With HSE06 with spin–orbit coupling, we obtain for holes in the valence band of LaAgF4 (P4/mmm) (remark: The holes are so heavy that they may hop rather than move in bands, which the calculation assumes) a peak relaxation-time-normalized power factor at 300 K of 10 ×10¹⁰ W/(m K² s), a peak relaxation-time-normalized power factor at 600 K of 10 ×10¹⁰ W/(m K² s) and a peak relaxation-time-normalized power factor at 900 K of 9.1 ×10¹⁰ W/(m K² s). With r2SCAN with spin–orbit coupling, we obtain for holes in the valence band of TaCoSi (Pnma) (remark: The undoped crystal's own electrons and holes change the coefficient by 10 μV/K or more up to 10²¹ per cm³ at 300 K, up to 10²¹ at 600 K and up to 10²¹ at 900 K, and the second set's often at heavier doping and lower temperature too. Those values, of which some even have their sign reversed, hang on the overlap, and on giving electrons and holes the same relaxation time. HSE06 gives these bands no gap) a peak relaxation-time-normalized power factor at 300 K of 0.96 ×10¹⁰ W/(m K² s), a peak relaxation-time-normalized power factor at 600 K of 0.64 ×10¹⁰ W/(m K² s) and a peak relaxation-time-normalized power factor at 900 K of 0.21 ×10¹⁰ W/(m K² s). Calculations on electrons in K2AgVS4 (Fddd) with r2SCAN with spin–orbit coupling (remark: The undoped crystal's own electrons and holes change the coefficient by 10 μV/K or more up to 10¹⁸ per cm³ at 900 K, and the second set's often at heavier doping and lower temperature too. Those values hang on the gap, and on giving electrons and holes the same relaxation time. r2SCAN usually makes a gap too narrow. HSE06 gives these bands a gap of 2.31 eV; The electrons are so heavy that they may hop rather than move in bands, which the calculation assumes) yield a peak relaxation-time-normalized power factor at 300 K of 7.9 ×10¹⁰ W/(m K² s), a peak relaxation-time-normalized power factor at 600 K of 13 ×10¹⁰ W/(m K² s) and a peak relaxation-time-normalized power factor at 900 K of 14 ×10¹⁰ W/(m K² s). Calculations on electron transport in Zr3SiO8 (I-42m) with r2SCAN with spin–orbit coupling yield a peak relaxation-time-normalized power factor at 300 K of 20 ×10¹⁰ W/(m K² s), a peak relaxation-time-normalized power factor at 600 K of 28 ×10¹⁰ W/(m K² s) and a peak relaxation-time-normalized power factor at 900 K of 31 ×10¹⁰ W/(m K² s). Calculations on holes in the valence band of La2O(CN2)2 (C2/c) with r2SCAN with spin–orbit coupling yield a peak relaxation-time-normalized power factor at 300 K of 18 ×10¹⁰ W/(m K² s), a peak relaxation-time-normalized power factor at 600 K of 35 ×10¹⁰ W/(m K² s) and a peak relaxation-time-normalized power factor at 900 K of 43 ×10¹⁰ W/(m K² s). With HSE06 with spin–orbit coupling, we obtain for electron transport in Ba4CaF10 (I4/m) a peak relaxation-time-normalized power factor at 300 K of 3.0 ×10¹⁰ W/(m K² s), a peak relaxation-time-normalized power factor at 600 K of 8.5 ×10¹⁰ W/(m K² s) and a peak relaxation-time-normalized power factor at 900 K of 15 ×10¹⁰ W/(m K² s). With r2SCAN with spin–orbit coupling, we obtain for holes in the valence band of cubic perovskite cesium lead fluoride a peak relaxation-time-normalized power factor at 300 K of 2.3 ×10¹⁰ W/(m K² s), a peak relaxation-time-normalized power factor at 600 K of 6.5 ×10¹⁰ W/(m K² s) and a peak relaxation-time-normalized power factor at 900 K of 12 ×10¹⁰ W/(m K² s). Calculations on electron transport in Sr2MgP2 (Cmc2_1) with r2SCAN with spin–orbit coupling yield a peak relaxation-time-normalized power factor at 300 K of 5.8 ×10¹⁰ W/(m K² s), a peak relaxation-time-normalized power factor at 600 K of 18 ×10¹⁰ W/(m K² s) and a peak relaxation-time-normalized power factor at 900 K of 34 ×10¹⁰ W/(m K² s). With HSE06, we obtain for holes in SmF3 (Pnma) (remark: The holes are so heavy that they may hop rather than move in bands, which the calculation assumes) a peak relaxation-time-normalized power factor at 300 K of 16 ×10¹⁰ W/(m K² s), a peak relaxation-time-normalized power factor at 600 K of 17 ×10¹⁰ W/(m K² s) and a peak relaxation-time-normalized power factor at 900 K of 18 ×10¹⁰ W/(m K² s). With HSE06 with spin–orbit coupling, we obtain for electron transport in SrCu2GeSe4 (Ama2) a peak relaxation-time-normalized power factor at 300 K of 6.9 ×10¹⁰ W/(m K² s), a peak relaxation-time-normalized power factor at 600 K of 19 ×10¹⁰ W/(m K² s) and a peak relaxation-time-normalized power factor at 900 K of 29 ×10¹⁰ W/(m K² s). With r2SCAN with spin–orbit coupling, we obtain for electron transport in Rb2LiAlBi2 (Ibam) (remark: The undoped crystal's own electrons and holes change the coefficient by 10 μV/K or more up to 10¹⁸ per cm³ at 600 K and up to 10¹⁹ at 900 K, and the second set's often at heavier doping and lower temperature too. Those values hang on the gap, and on giving electrons and holes the same relaxation time. r2SCAN usually makes a gap too narrow. HSE06 gives these bands a gap of 0.55 eV) a peak relaxation-time-normalized power factor at 300 K of 26 ×10¹⁰ W/(m K² s), a peak relaxation-time-normalized power factor at 600 K of 51 ×10¹⁰ W/(m K² s) and a peak relaxation-time-normalized power factor at 900 K of 64 ×10¹⁰ W/(m K² s). Calculations on holes in the valence band of molybdenum disulfide (P-6m2) with HSE06 with spin–orbit coupling yield a maximum PF/τ at 300 K with a Seebeck coefficient of at least 100 μV/K in magnitude of 4.2 ×10¹⁰ W/(m K² s) and a maximum PF/τ at 600 K with a Seebeck coefficient of at least 100 μV/K in magnitude of 16 ×10¹⁰ W/(m K² s). Calculations on holes in Sb2Te3 (C2/m) with r2SCAN with spin–orbit coupling (remark: The undoped crystal's own electrons and holes change the coefficient by 10 μV/K or more up to 10¹⁹ per cm³ at 600 K and up to 10²⁰ at 900 K, and the second set's often at heavier doping and lower temperature too. Those values, of which some even have their sign reversed, hang on the gap, and on giving electrons and holes the same relaxation time. r2SCAN usually makes a gap too narrow. HSE06 gives these bands a gap of 0.38 eV) yield a peak relaxation-time-normalized power factor at 300 K of 11 ×10¹⁰ W/(m K² s), a peak relaxation-time-normalized power factor at 600 K of 26 ×10¹⁰ W/(m K² s) and a peak relaxation-time-normalized power factor at 900 K of 39 ×10¹⁰ W/(m K² s). With HSE06 with spin–orbit coupling, we obtain for electrons in Ba2As6O11 (P1) a peak relaxation-time-normalized power factor at 300 K of 8.5 ×10¹⁰ W/(m K² s), a peak relaxation-time-normalized power factor at 600 K of 11 ×10¹⁰ W/(m K² s) and a peak relaxation-time-normalized power factor at 900 K of 12 ×10¹⁰ W/(m K² s). With HSE06 with spin–orbit coupling, we obtain for electron transport in NaZn(CO3)(OH) (Pc) a peak relaxation-time-normalized power factor at 300 K of 3.0 ×10¹⁰ W/(m K² s), a peak relaxation-time-normalized power factor at 600 K of 8.4 ×10¹⁰ W/(m K² s) and a peak relaxation-time-normalized power factor at 900 K of 16 ×10¹⁰ W/(m K² s). Calculations on holes in the valence band of LaY2ScSe6 (R3) with r2SCAN with spin–orbit coupling yield a maximum PF/τ at 300 K with a Seebeck coefficient of at least 100 μV/K in magnitude of 6.2 ×10¹⁰ W/(m K² s).